A $\mathrm{V_{Na}}^{×}$ center (6-fold site) in Na1 S2 (I$\bar{4}$2d, tetragonal) (supercell size: 24 atoms) was studied in GGA-PBE, where its total spin moment per cell equals 0.924 Bohr magnetons and its largest atomic spin magnetic moment equals 0.092 Bohr magnetons.